Task: estimate the PBE+U result for Fe4CrMgO8 [Imm2, #44].
Answer: formation energy from the elements -1.90 eV per atom

Task: estimate the DFT (LDA) result for ordered KTa0.5Nb0.5O3 [Fm-3m, #225].
Answer: formation energy from the elements -3.01 eV per atom